Simulation summary

HSE06 ΔSCF on r²SCAN+rVV10 geometries gives an O atom (in C6H20HfN3O3Zr; bonded to Hf and Zr) of the adsorbed product of the step Hf-O-H* + Zr(NMe2)4 → Hf-O-Zr(NMe2)3* + HNMe2 (earlier: HfCl4 binds at O-H and loses Cl as HCl, then H2O replaces the grafted group's Cl with OH, releasing HCl (three times)) on α-cristobalite SiO2(101) with 4.9 single silanols per nm² (coverage 0.61 per nm²) (remark: not checked against measurements; the product may have lower forms) a ΔBE(O 1s) vs. gas-phase H2O (reference O bonded to 2 H) of -4.42 eV. r²SCAN ΔSCF predicts that a selenium atom occupying an oxygen lattice site (Se(O)) in InGaZnO4 (indium gallium zinc oxide) (P2/m) (Ga and Zn ordered in rows, charge +2, on the O site with 2 Ga at 1.90 Å and 2 Zn at 1.99 to 2.34 Å, atom: Zn with 3 O at 1.84 to 2.01 Å and 1 Se at 2.32 Å, 2.3 Å from the defect) (remark: such values missed their lab check, which had only other elements) has a change in zinc 2p binding energy from its perfect-crystal value of 1.22 eV, an initial-state contribution to the Zn 2p core-level shift relative to the perfect crystal of 1.87 eV and a screening contribution to the Zn 2p binding-energy shift with respect to the pristine crystal of -0.65 eV.